Simulation summary

[HSE06-D3(BJ)//r2SCAN+rVV10] (-111)-oriented HfF4 surface, reaction Hf* + 4 F* + 2 CH4(g) → Hf vacancy + HfF2(CH3)2(g) + 2 HF(g) at a top Hf atom (originally bonded to 6 F), 1.78 nm^2 surface supercell (remark: r2SCAN+rVV10 missed its lab check on which materials etch): overall reaction energy per atom removed = 7.24 eV
[r2SCAN on HSE06 geometries] ordered Hf0.5Zr0.5O2 (space group Pc, monoclinic), Hf-site Si next to O-site C (Si_{Hf}–C_{O}), polar orthorhombic phase, Hf and Zr in alternate (001) planes, charge -1, spin 1/2, on the O site with 2 Hf and 2 Zr at a mean 2.19 Å, about C1 symmetry, nucleus: O with 1 Si at 1.68 Å and 2 Zr at 2.07 to 2.27 Å, 2.64 Å from the atom with the most spin (remark: this charge is never the stable one): CQ(¹⁷O) = 2.99 MHz, ∫(ρ↑ − ρ↓) dV over the atom's Voronoi cell = 0.033 electrons
[LAK on r2SCAN geometries] In-Ga-Zn oxide (amorphous, 2:3:1 metal atomic ratio), O atom (bonded to 1 In, 2 Ga and 1 Zn; 3.90 Å from the defect) at interstitial H (charge -1; as H on metal; nearest metals Zn at 1.7 Å, Zn at 2.0 Å, In at 2.4 Å, In at 2.8 Å and Ga at 3.6 Å) (remark: such values missed their lab check; a learned potential made the glass; usually not the lowest form at this charge; includes a lasting rearrangement of the glass): NQCC C_Q for ¹⁷O = 1.40 MHz
[RPBE//r2SCAN+rVV10] fluorinated bixbyite Y2O3(111), with 3.1 F per nm², reaction Y* + TMEDA(g) → Y(TMEDA)* (TMEDA = tetramethylethylenediamine) at a top Y atom (originally bonded to 3 O and 3 F), 1.94 nm² cell (remark: not checked against measurements): reaction energy of ligand uptake = 0.59 eV
[ωB97M-V//ωB97X-D3(BJ)] gas-phase ion-pair formation e⁻ + SeMePh → SePh⁻ + CH3⁺ + e⁻ (remark: not checked against measurements): thermochemical threshold Eth(0 K) = 10.04 eV
[r2SCAN+rVV10] organosilicate glass (SiCOH) with CH2 as a quarter of its bridges (modelled as Si32C16O48H32), reaction Si-O + H2S → Si-SH + H-O of one molecule with one Si-O bond, at one 1.64 Å bond picked for a low transition state, with the attacked Si bonded to 3 O and 1 C, and the leaving O to 2 Si at an angle of 135° to the bond, at the transition state (remark: the glass is a bond-switching model): QTAIM charge of the attacked Si center = 3.00 e, leaving O Bader charge = -1.53 e, atoms-in-molecules (AIM) net charge of the molecule's sulfur = -0.59 e, net atomic charge of the transferred H from Bader analysis = 0.64 e
[PBE0-D4//rev-vdW-DF2] the sublimation 1/2 Er2(C2H12B2N)6(s) → ErB6C6H36N3(g) (C2H12B2N has SMILES [BH3-][N+]([BH3-])(C)C), molecular crystal, space group Pna21, 4 formula units per primitive cell, an ordered model of a disordered crystal (remark: the same calculation in rev-vdW-DF2 missed its lab check on differences between like compounds): static sublimation energy without vibrational contributions = 100.2 kJ mol⁻¹, latent heat of sublimation at 298 K, estimated by subtracting 2RT from the static energy = 95.2 kJ mol⁻¹
[HSE06 on r2SCAN geometries] amorphous Ga-Zn oxide (Ga:Zn = 2:1), O atom (neighbours Ga at 1.86 Å (which has 4 O), Ga at 1.92 Å (5 O), Zn at 1.97 Å (5 O), Zn at 2.16 Å (3 O); 3.04 Å from the defect) at an O vacancy with one H 2.0 Å away (charge -1; as H on metal; the missing O was bonded to 2 Ga and 2 Zn; the metals nearest to the vacant site are Ga at 1.5 Å, Zn at 1.6 Å, Ga at 2.0 Å, Zn at 2.7 Å and Zn at 2.8 Å) (remark: such values missed their lab check; a learned potential made the glass; metals trap two of the electrons; the sign means little, as η is near 1): NQCC C_Q for ¹⁷O = -2.39 MHz, electric field gradient asymmetry parameter = 0.98
[HSE06] tetragonal ordered Ga0.5Al0.5Sb (space group P-4m2, tetragonal), Ga-site Li (Li_{Ga}), ordered phase of the alloy (remark: a further charge may be stable): most positive thermodynamically stable charge state = 0.00 e, lowest stable defect charge state = -2 e
[r2SCAN] interstitial hydrogen near the interface between SiO2 and Si(001), d = 1.2 Å into Si from interface 1, 2-fold Si coordination for q = +1, 1-fold for q = -1 (remark: one site in one model; a metastable level in HSE06; the same calculation in HSE06 missed its lab check): thermodynamic transition level ε(+1/0) relative to the Si valence band maximum = 0.50 eV, thermodynamic transition level ε(0/-1) relative to the Si valence band maximum = 0.42 eV
[r2SCAN] amorphous In-Zn oxide (In:Zn = 1:2), In atom (bonded to 5 O; 3.18 Å from the defect) at an O vacancy holding two H (charge +2; as one H on metal and a hydroxyl; the missing O was bonded to 2 In and 1 Zn; nearest metals Zn at 1.9 Å, In at 2.0 Å, In at 2.0 Å, In at 3.2 Å and Zn at 3.9 Å) (remark: such values missed their lab check, which had only other elements; a learned potential made the glass): ¹¹⁵In nuclear quadrupole coupling constant (C_Q) = -186 MHz, electric field gradient asymmetry parameter = 0.36
[PBEsol] a single W adatom on Pt(111) under 3% of biaxial tension: relative energy of the hcp site with respect to the fcc site = 0.123 eV
[RPBE] O at the Σ13 (510)[001] symmetric tilt grain boundary in bcc W, solute coverage of one atom per 0.77 nm² (remark: the same calculation in r2SCAN missed its lab check): solute binding energy at the most stable site relative to an interstitial site in bulk W, negative if bound = -3.15 eV
[PW6B95-D3(BJ)//ωB97X-D3(BJ)] gas-phase reaction BCl2OH + H2O → BCl(OH)2 + HCl: ΔrH(298 K) = -50.8 kJ mol⁻¹
[harmonic transition-state theory on r2SCAN+rVV10//rev-vdW-DF2] reaction HCOOH* → HCO* + OH* on Rh(211) precovered with 1.7 hfac per nm², 1.78 nm² cell, hfac: hexafluoroacetylacetonate (remark: the same calculation in rev-vdW-DF2 missed its lab check on clean surfaces' barriers; the layer has a lower arrangement that the search missed; the search may have missed a lower arrangement of the layer; any barrier to entering the layer is left out; the slab's lower magnetic state isn't used): log₁₀ of the reaction probability per gas-surface collision at 300 °C, without blocking by the layer = -0.1
[r2SCAN] (10-10) hexagonal CSi surface (space group P63mc, hexagonal), 6H polytype, 16.0 Å slab, relaxed in the 1×1 cell, a cut that shares one atomic plane's atoms between the two sides, with Si and C outermost on both sides, for the C atom 0.72 Å below the outermost atom (remark: may depend on the slab's thickness): vertical shift from the bulk lattice site (positive towards the vacuum) = 0.07 Å, in-plane displacement from the bulk position = 0.09 Å, q_Bader = -2.73 e, nearest C–Si separation = 1.846 Å, atomic moment μat = 0.02 μB